First-principles data

Crystal & Symmetry & Case & Method & Remark & Result \\
\hline
CaCu2GaSi & I4mm, No. 107 & in the unit cell of CaRh2GaSi & DFT-r2SCAN & - & resistivity times mean free path, ρλ (along c) 9.823 10⁻¹⁶ Ω m² \\
In3Sb2 & P-3m1, No. 164 & - & DFT-PBEsol & - & resistivity times mean free path, ρλ (along c) 34.13 10⁻¹⁶ Ω m² \\
PdCuSi2 & P4/mmm & - & DFT-PBEsol & - & resistivity times mean free path, ρλ (along c) 6.752 10⁻¹⁶ Ω m² \\
CaScCu2Si2 & P-3m1, No. 164 & in the unit cell of CaScCu2Ga2 & DFT-PBEsol & - & resistivity times mean free path, ρλ (along c) 54.11 10⁻¹⁶ Ω m² \\
AlB2-type TaB2 & P6/mmm & - & DFT-r2SCAN & - & resistivity times mean free path, ρλ (along c) 5.540 10⁻¹⁶ Ω m² \\
LuTiGe & P4/nmm, No. 129 & - & DFT-r2SCAN & - & resistivity times mean free path, ρλ (along c) 44.86 10⁻¹⁶ Ω m² \\
BaZn2GeSn & I4mm, No. 107 & - & DFT-r2SCAN & - & resistivity times mean free path, ρλ (along c) 53.23 10⁻¹⁶ Ω m² \\
TaNbN & P-3m1, No. 164 & - & DFT-r2SCAN & - & resistivity times mean free path, ρλ (along c) 8.300 10⁻¹⁶ Ω m² \\
Ti2RuAgAl2 & P-6m2 & - & DFT-r2SCAN & - & resistivity times mean free path, ρλ (along c) 11.47 10⁻¹⁶ Ω m² \\
Zr4TiZn & P4/mmm, No. 123 & - & DFT-r2SCAN & - & resistivity times mean free path, ρλ (along c) 23.77 10⁻¹⁶ Ω m² \\
SrTiPd2Al & I-4m2, No. 119 & in the unit cell of SrScPd2Al & DFT-r2SCAN & - & resistivity times mean free path, ρλ (along c) 34.87 10⁻¹⁶ Ω m² \\
NbRu2 & P63/mmc, No. 194 & in the unit cell of MoRu2 & DFT-r2SCAN & - & resistivity times mean free path, ρλ (along c) 8.741 10⁻¹⁶ Ω m² \\
Hf4AgCu & P4/mmm, No. 123 & - & DFT-r2SCAN & - & resistivity times mean free path, ρλ (along c) 35.67 10⁻¹⁶ Ω m² \\
SrAlSi & I41md, No. 109 & in the unit cell of SrGaSi & DFT-PBEsol & doubtful & resistivity times mean free path, ρλ (along c) 19.52 10⁻¹⁶ Ω m² \\
CaYNi2As2 & P-3m1, No. 164 & - & DFT-r2SCAN & - & resistivity times mean free path, ρλ (along c) 1340 10⁻¹⁶ Ω m² \\
IrO2 & P42/mnm & +3% uniaxial strain along [001] & DFT-PBEsol & - & resistivity times mean free path, ρλ (along c) 14.78 10⁻¹⁶ Ω m²; energy relative to the unstrained cell 15.39 meV/atom; uniaxial stress, positive in tension 15.91 GPa \\
CaNiGe & P4/nmm, No. 129 & - & DFT-PBEsol & - & resistivity times mean free path, ρλ (along c) 25.73 10⁻¹⁶ Ω m² \\
MgHf2Pd3 & P4/mmm, No. 123 & - & DFT-PBEsol & - & resistivity times mean free path, ρλ (along c) 17.23 10⁻¹⁶ Ω m² \\
Hf3Zn2Ga & P-3m1 & - & DFT-r2SCAN & - & resistivity times mean free path, ρλ (along c) 15.13 10⁻¹⁶ Ω m² \\
Pd2NiAl3 & P4/mmm, No. 123 & - & DFT-r2SCAN & - & resistivity times mean free path, ρλ (along c) 10.23 10⁻¹⁶ Ω m² \\
TaMo2 & P4/mmm, No. 123 & - & DFT-r2SCAN & - & resistivity times mean free path, ρλ (along c) 8.943 10⁻¹⁶ Ω m² \\
Hf2ZrCuN & P4/mmm, No. 123 & - & DFT-r2SCAN & - & resistivity times mean free path, ρλ (along c) 14.40 10⁻¹⁶ Ω m² \\
Ag3In2 & P-3m1, No. 164 & - & DFT-r2SCAN & - & resistivity times mean free path, ρλ (along c) 15.47 10⁻¹⁶ Ω m² \\
MgScZr2N & P4/mmm & on the lattice of MgScTi2N & DFT-r2SCAN & - & resistivity times mean free path, ρλ (along c) 12.10 10⁻¹⁶ Ω m² \\
HfZr2CN2 & I4mm, No. 107 & - & DFT-r2SCAN & - & resistivity times mean free path, ρλ (along c) 20.12 10⁻¹⁶ Ω m² \\
Sr2Ir3Ag & R-3m, No. 166 & - & DFT-r2SCAN & - & resistivity times mean free path, ρλ (along c) 39.14 10⁻¹⁶ Ω m² \\
BaSrGa4 & P6/mmm, No. 191 & - & DFT-PBEsol & - & resistivity times mean free path, ρλ (along c) 58.04 10⁻¹⁶ Ω m² \\
Ta2Ru3Al & P4/mmm, No. 123 & - & DFT-r2SCAN & - & resistivity times mean free path, ρλ (along c) 58.86 10⁻¹⁶ Ω m² \\
TaPd2Cu & I4/mmm, No. 139 & - & DFT-r2SCAN & - & resistivity times mean free path, ρλ (along c) 25.33 10⁻¹⁶ Ω m² \\
BaCaZn & P4/nmm & - & DFT-r2SCAN & - & resistivity times mean free path, ρλ (along c) 27.47 10⁻¹⁶ Ω m² \\
ε-Ti2N & P42/mnm & - & DFT-PBEsol & - & resistivity times mean free path, ρλ (along c) 7.415 10⁻¹⁶ Ω m² \\
ZrNbSi2As2 & P4mm & on the lattice of TiNbSi2As2 & DFT-r2SCAN & - & resistivity times mean free path, ρλ (along c) 47.29 10⁻¹⁶ Ω m² \\